{"formula": "3C-carborundum", "sg": "F-43m", "case": "complex formed by boron replacing carbon and phosphorus replacing silicon (BC–PSi), 3C polytype, charge +1, spin 1/2, about Cs symmetry, nucleus: C with 4 Si at 1.88 to 1.89 Å, 3.08 Å from the atom with the most spin, mean of 2 alike", "xc": "r²SCAN on HSE06 geometries", "remark": "probably depends on the cell's size; in a test radical the isotropic part was over 25% off the all-electron value", "A_iso(¹³C) [MHz]": 3.81, "dipolar part of the ¹³C hyperfine interaction, (A∥ − A_iso)/2 [MHz]": 2.61}
{"formula": "diamond (carbon)", "case": "substitutional cadmium (CdC), charge +1, spin 3/2, about Td symmetry, nucleus: C with 4 C at 1.52 to 1.54 Å, 3.66 Å from the atom with the most spin, mean of 12 alike", "xc": "PBEsol on HSE06 geometries", "A_iso(¹³C) [MHz]": 2.01, "dipolar part of the ¹³C hyperfine interaction, (A∥ − A_iso)/2 [MHz]": 0.61, "Voronoi spin population of the atom [electrons]": 0.011}